Computed values

Task: estimate the r2SCAN+rVV10 result for the reaction Mg-O-H* + TiCl4 → Mg-O-TiCl3* + HCl (next cycle's ligand exchange; following O-H* + MgCp2 → O-Mg(C5H5)* + CpH and then O-Mg(C5H5)* + H2O → O-Mg(OH)* + CpH; the grafted Mg is bonded to two O and one OH of the surface) on α-cristobalite SiO<sub>2</sub>(101) surface with 4.9 single silanol groups/nm² (cell area 1.63 nm²) (remark: includes a rearrangement of the surface; other bonds change too; the reference surface relaxed to a lower form; the starting fragment isn't quite the equation's).
Answer: ZPE correction to the pre-reaction adsorption energy -0.04 eV

Task: estimate the r2SCAN+rVV10 result for the etch step (*Si)(*SiH)2Si• + HBr(g) → (*Si)(*SiH)2SiBr + H(g) (the dangling bond taking Br from HBr) on Si(110), with one H on each top Si atom (1.25 nm² cell).
Answer: zero-point energy correction to the adsorption energy prior to reaction -0.02 eV and ΔZPE of reaction (isolated reactants to isolated products) -0.13 eV

Task: estimate the r2SCAN+rVV10 result for the etch step (*Ge)GeI3 + H(g) → *Ge• + GeHI3(g) (H• breaking the last Ge-Ge back bond) on Ge(111) with a monolayer of H (one on each outermost Ge atom) (cell area 1.25 nm²).
Answer: zero-point energy correction to the adsorption energy prior to reaction 0.02 eV

Task: estimate the r2SCAN+rVV10 result for the ligand transfer O* + CCl4 → O-CCl3* + Cl*, which hands Cl to a top Ni atom (originally bonded to 5 O) on unpassivated NiO(100) surface (1.38 nm² supercell).
Answer: ZPE correction to the adsorption energy before reaction 0.02 eV

Task: estimate the r2SCAN+rVV10 result for the reaction NH3 → NH2* + H* (dissociative adsorption) on unpassivated monoclinic WO<sub>3</sub>(001) surface (1.08 nm² supercell).
Answer: ZPE correction to the adsorption energy of the unreacted adsorbed state 0.15 eV and ΔE<sub>ZPE</sub> of the product state, referenced to the separated reactants 0.06 eV

Q: What does r2SCAN+rVV10 give for the etch step (*N)2SiCl2 + HCl(g) → (*N)SiCl3 + *NH (HCl breaking the Si-N back bond; once the site has reacted with 1 HCl; the site also has a dative bond to *NH2) on (0001) surface of β-Si<sub>3</sub>N<sub>4</sub> terminated by Cl (6.0 nm⁻²) and NH (6.0 nm⁻²) (cell area 1.50 nm²)?
A: The zero-point energy correction to the adsorption energy prior to reaction is 0 eV.

Task: estimate the r2SCAN+rVV10 result for the reaction O-H* + AlMe2(OiPr) → O-AlMe(OiPr)* + CH4 (first ligand exchange) on hydroxylated m-ZrO<sub>2</sub>(-111) slab carrying 4.5 bridging OH groups per square nanometre (cell area 1.33 nm²) (remark: includes a rearrangement of the surface).
Answer: ZPE correction to the pre-reaction adsorption energy 0.05 eV